Q: What does HSE06 + spin-orbit coupling give for electrons in Zr2FePdSb2 [I-42d]?
A: The Seebeck coefficient at 900 K (doping 1e+18 per cm³) is -576 μV/K, the Seebeck coefficient at 900 K (doping 1e+19 per cm³) is -491 μV/K, the Seebeck coefficient at 900 K (doping 1e+20 per cm³) is -299 μV/K and the Seebeck coefficient at 900 K (doping 1e+21 per cm³) is -137 μV/K.

Q: What does r2SCAN meta-GGA give for KCa2(HPO4)(H2PO4)3·2H2O [P1]?
A: The electronic permittivity is 2.39, the ionic permittivity is 4.64, the refractive index is 1.54, the birefringence is 0.023, the reflectance below the gap is 0.046 and the electronic polarisability is 28.7 Å³ per formula unit.
As measured, H7KCa2(PO4)4(H2O)2 (phase not stated) has a refractive index of 1.53 (at 589 nm, middle principal value).

Q: What does r2SCAN meta-GGA give for Ag1 F8 Sr2 [Immm]?
A: The rms displacement along one axis at 298 K (Ag) is 0.088 Å, the rms displacement along one axis at 298 K (Sr) is 0.095 Å and the rms displacement along one axis at 298 K (F) is 0.122 Å.

Q: What does r2SCAN + spin-orbit coupling give for electrons in rocksalt silver monofluoride [Fm-3m] (remark: The undoped crystal's own electrons and holes change the coefficient by 10 μV/K or more up to 10²⁰ per cm³ at 300 K, up to 10²⁰ at 600 K and up to 10²⁰ at 900 K, and the second set's often at heavier doping and lower temperature too. Those values, of which some even have their sign reversed, hang on the overlap, and on giving electrons and holes the same relaxation time. r2SCAN can close a real gap. HSE06 gives these bands a gap of 1.31 eV)?
A: The Seebeck coefficient at 900 K (doping 1e+18 per cm³) is 10 μV/K, the Seebeck coefficient at 900 K (doping 1e+19 per cm³) is 8 μV/K and the Seebeck coefficient at 900 K (doping 1e+20 per cm³) is -12 μV/K.